Calculated properties

According to PBEsol, SrCaNCl in P-3m1 (remark: without LO-TO splitting) has a top optical phonon of 480 cm-1.
According to SevenNet-0 (machine-learned potential), RbPtO6I in P312 (remark: without LO-TO splitting) has a top optical phonon of 605 cm-1.
At the PBEsol level, Sc1 Se3 Y1 in P2₁/m (remark: without LO-TO splitting) shows a top optical phonon of 290 cm-1.
According to PBEsol+D3, BiAlF6 in R-3 (remark: doubtful: it relaxed to a cell whose proportions differ from the given one's by over 8%; without LO-TO splitting) has a top optical phonon of 568 cm-1.
At the PBEsol level, Ag2HgSnS2Se2 in Fmm2 (remark: without LO-TO splitting) shows a top optical phonon of 305 cm-1.
At the PBEsol level, Al5N2PAs2 in R3m (remark: without LO-TO splitting) shows a top optical phonon of 693 cm-1.
According to HSE06, RhPd3Zn4 in P4/mmm (remark: without LO-TO splitting) has a top optical phonon of 229 cm-1.
According to r2SCAN, La2 P2 Pd1 Pt1 in P6̄m2 ((0001) biaxial strain, ε = +2%) (remark: without LO-TO splitting) has a top optical phonon of 244 cm-1.
At the r2SCAN level, β-gallium(III) selenide in Cc (remark: without LO-TO splitting) shows a top optical phonon of 284 cm-1.
According to vdW-DF2, Lu1 O6 Sb1 Sn1 in P312 (remark: without LO-TO splitting) has a top optical phonon of 612 cm-1.
At the PBEsol level, Ni1 Rh2 Zr1 in P4/mmm (remark: without LO-TO splitting) shows a top optical phonon of 233 cm-1.
According to PBEsol, Au1 Mg3 Rh2 in Cmmm (remark: without LO-TO splitting) has a top optical phonon of 316 cm-1.